First-principles data

HfTiSe2TeS (space group P3m1), 2/2 SL
functional: PBE+D3(BJ)
remark: doubtful
density of states within about 0.4 eV of the Fermi level: 0.327 states/eV per atom

PbSi2Ge3 (space group Imm2)
functional: DFT-PBEsol
density of states within about 0.4 eV of the Fermi level: 0.099 states/eV per atom

Sr2N (space group R-3m)
functional: r2SCAN+D3(BJ)
density of states within about 0.4 eV of the Fermi level: 0.298 states/eV per atom

TmFe2Si2 (space group I4/mmm)
functional: DFT-PBE
remark: doubtful
density of states within about 0.4 eV of the Fermi level: 1.893 states/eV per atom
spin polarisation near the Fermi level: -46.46 %

cubic Laves phase HfFe2
functional: DFT (LDA)
density of states within about 0.4 eV of the Fermi level: 0.889 states/eV per atom
spin polarisation near the Fermi level: -8.96 %
largest spin moment on one atom: 1.774 μB

PtAu (space group P-6m2)
functional: AM05
density of states within about 0.4 eV of the Fermi level: 0.593 states/eV per atom

theta-TaN (space group P-6m2)
functional: DFT-PBE
density of states within about 0.4 eV of the Fermi level: 0.055 states/eV per atom

RuCoNi (space group P3m1)
functional: DFT-PBE
density of states within about 0.4 eV of the Fermi level: 1.487 states/eV per atom
spin polarisation near the Fermi level: -20.34 %
largest spin moment on one atom: 1.543 μB

Ta4Nb2C3N3 (space group P-62m), 1/1 SL
functional: DFT-PBEsol
density of states within about 0.4 eV of the Fermi level: 0.490 states/eV per atom

WC-type TaC
functional: DFT-r2SCAN
density of states within about 0.4 eV of the Fermi level: 0.729 states/eV per atom

MoWN2 (space group P-3m1), 3/3 SL
functional: DFT-PBE
density of states within about 0.4 eV of the Fermi level: 0.462 states/eV per atom

Ga2NAs (space group P3m1)
functional: AM05
density of states within about 0.4 eV of the Fermi level: 0.141 states/eV per atom